Calculated properties

formula  symmetry  case  functional  result
rhombohedral Br6MgSn  R-3, rhombohedral  -  r2SCAN  lowest optical phonon at the zone centre (negative if imaginary) 55.56 cm⁻¹; mean electronic relative permittivity 4.447; long-wavelength refractive index (mean over directions) 2.109
monoclinic Al3As2BN2  Cm, monoclinic  -  PBEsol  lowest optical phonon at the zone centre (negative if imaginary) 87.16 cm⁻¹
hexagonal Si2Y  -  -  HSE06  lowest optical phonon at the zone centre (negative if imaginary) 133.5 cm⁻¹
cubic BiRhSe  P213, cubic  using the RhSbSe cell parameters  r2SCAN  lowest optical phonon at the zone centre (negative if imaginary) 82.36 cm⁻¹